| Crystal | Symmetry | Functional | Volume [Å³/atom] |
|---|---|---|---|
| BaMgAl3 | F222 | PBEsol | 24 |
| SnHfSe4 | P-1 | vdW-DF2 | 29 |